Computed values

## ZnAuAg6Ba2 [C2/m]
DFT-r2SCAN results
Zn 3d electron count per atom (filled states): 10
centroid of the occupied Zn 3d PDOS (E_F = 0): -7.50 eV

## pyrite-type OsO2
DFT-r2SCAN results
formation enthalpy: -0.97 eV atom⁻¹
lab value: OsO2 (P42/mnm): formation enthalpy = -70.4 kcal/mol (298 K)

## SnNi2Er2 [P4/mbm]
DFT-r2SCAN results
plasma frequency: 4.19 eV
root mean square (RMS) electron velocity on the Fermi surface: 4.86 ×10⁵ m/s
figure of merit ρ_0λ: 14.8 ×10⁻¹⁶ Ω m²
ħω_p,min: 3.38 eV
maximum plasma energy ħω_p: 5.46 eV
product of bulk resistivity and mean free path (ρ_0λ) along the optimal axis: 9.81 ×10⁻¹⁶ Ω m²

## C10H10Cl4CuN2S [P-1]
r2SCAN+rVV10 results
V/N: 12.2 Å^3/atom

## PdNb4 [Fmmm]
DFT-r2SCAN results
closest Nb–Pd contact distance: 2.76 Å
nearest-neighbour Nb–Nb distance: 2.79 Å

## Cs2EuP2O7 [C2/c]
DFT-r2SCAN results
energy separation to the next valence band of the same spin: 0.00 eV

## Y4As3Te [P63/mmc]
r2SCAN+rVV10 results
interband part of Im ε(ω) at a photon energy of 3 eV: 10
interband part of Im ε(ω) at a photon energy of 5 eV: 9.4

## PaLiNS [R-3m]
DFT-r2SCAN results
convex hull distance ΔE_hull: 28 meV per atom
cohesive energy E_c: 5.77 eV atom⁻¹
crystallographic density D_x: 7.09 g/cm3
formation energy per atom including spin-orbit coupling: -1.860 eV atom⁻¹